Simulation summary

1. an extra Ag atom in hydrogenated amorphous carbon (a-C:H) with 36% H, charge 0, mean over cells' lowest sites: r²SCAN (remark: the glass is a bond-switching model; charge or spin leaves the guest in some cells) net atomic charge of Ag from Bader analysis 0.28 e, net magnetic moment (spin) 1 Bohr magnetons
2. Mo2C in Pbcn, Ag migration by the vacancy mechanism, on Mo's site, paired with a vacancy of Mo, axes a < c < b: r²SCAN Bader atomic charge of silver in the transition-state configuration 0.04 e, local magnetic moment on Ag in the transition state 0 Bohr magnetons, defect relaxation volume in the saddle-point configuration -5.1 Å³, nearest silver-carbon distance at the transition state 2.23 Å, nearest silver-molybdenum distance at the transition state 2.85 Å
3. an extra Ag atom in hydrogenated amorphous silicon nitride (SiN:H) with 20% H, charge +1, mean over cells' lowest sites: r²SCAN (remark: the glass is a bond-switching model; the guest binds to a flaw of the glass in some cells) net atomic charge of Ag from Bader analysis 0.56 e, net magnetic moment (spin) 0.0 Bohr magnetons
4. an extra Ag atom in amorphous In2O3, charge +1, mean over cells' lowest sites: r²SCAN (remark: a learned potential made the glass) net atomic charge of Ag from Bader analysis 0.56 e, net magnetic moment (spin) 0.0 Bohr magnetons
5. sphalerite (ZnS), silver substituting for zinc paired with aluminum substituting for zinc, charge 0, atom: Ag with 4 S at 2.48 to 2.51 Å, part of the defect: r²SCAN QTAIM atomic charge of Ag in the ground state 0.38 e